Computed values

calcium phosphide (P-3m1, #164), +2% uniaxial strain along [11-20] | PBEsol | wavenumber of the lowest-lying optical phonon at the Brillouin zone centre (negative if imaginary): 147.2 1/cm | relative permittivity ε<sub>r</sub> (electronic contribution, averaged over directions): 8.227 | direction-averaged n(0): 2.868